Simulation summary

Sc3Ti3Ru2Al4 (I4/mmm), +6.75% shear strain between [100] and [001] by DFT (r2SCAN) => average nearest-neighbour interatomic distance 2.655 Å, shortest Sc nearest-neighbour distance 2.625 Å, maximum first-shell bond length around scandium 3.425 Å
Zn2ScSbO6 (R3), under uniaxial strain of +3.6% in the [0001] direction, other dimensions fixed by DFT (r2SCAN) => average nearest-neighbour interatomic distance 2.006 Å, shortest Sc nearest-neighbour distance 2.084 Å, maximum first-shell bond length around scandium 2.197 Å
Mg4GeSe5 (I4/m) by hybrid DFT (HSE06) (remark: doubtful: the cell's symmetry or starting geometry may have kept it from a lower structure) => average nearest-neighbour interatomic distance 2.729 Å
Al4Re3MnY2C2 (Fmmm), lattice fixed to that of Y2MnFe3Al4C2 by DFT (r2SCAN) => average nearest-neighbour interatomic distance 2.210 Å, mean distance d_avg of the 2 nearest atoms from the Re site 1.957 Å
AuRb3Br2 (I4/mmm), lattice fixed to that of Rb3AuI2 by hybrid DFT (HSE06) => average nearest-neighbour interatomic distance 3.619 Å, mean distance d_avg of the 6 nearest atoms from the Br site 3.673 Å
Sc2CuPd (Fm-3m), on the lattice of Sc2PtPd by DFT (r2SCAN) => average nearest-neighbour interatomic distance 2.846 Å, mean distance d_avg of the 8 nearest atoms from the Cu site 2.846 Å
Hg2GeSiAs4 (I-42m), lattice fixed to that of Cd2GeSiAs4 by DFT (r2SCAN) => average nearest-neighbour interatomic distance 2.463 Å, mean distance d_avg of the 4 nearest atoms from the Hg site 2.612 Å
Zr2WSi6 (C222), on the lattice of Ta2WSi6 by DFT (r2SCAN) => average nearest-neighbour interatomic distance 2.523 Å, mean distance d_avg of the 10 nearest atoms from the Zr site 2.683 Å
2H-MoTe2, under uniaxial strain of +2% in the [11-20] direction, other dimensions fixed by r²SCAN+rVV10 => average nearest-neighbour interatomic distance 2.723 Å, shortest Mo nearest-neighbour distance 2.723 Å, maximum first-shell bond length around molybdenum 2.736 Å
Co9TiTa2 (P-3m1), under biaxial strain of +3% in the (0001) plane, other dimensions fixed by DFT (r2SCAN) => average nearest-neighbour interatomic distance 2.548 Å, shortest Co nearest-neighbour distance 2.542 Å, maximum first-shell bond length around cobalt 2.625 Å
CuAgSn2N2O2 (Pm), on the lattice of CuAgGe2N2O2 by DFT (r2SCAN) => average nearest-neighbour interatomic distance 1.932 Å, mean distance d_avg of the 4 nearest atoms from the Sn site 1.971 Å
1T-PdSe2 (P-3m1), under uniaxial strain of +2% in the [0001] direction, other dimensions fixed by DFT (r2SCAN) => average nearest-neighbour interatomic distance 2.528 Å, shortest Pd nearest-neighbour distance 2.528 Å, maximum first-shell bond length around palladium 2.528 Å